DFT results

Mg at the Σ5 (210)[001] symmetric tilt grain boundary in fcc Al, one solute atom per 0.89 nm² / DFT (r2SCAN) (remark: not checked against measurements) / free-surface segregation energy, ΔE_seg^FS, relative to substitutional solute in bulk Al, with the solute where cleavage leaves it (negative = segregation favored): -0.40 eV